Calculations on a sheet of Ni3GeTe2 with r²SCAN+D3(BJ) yield a workfunction of 4.4 eV.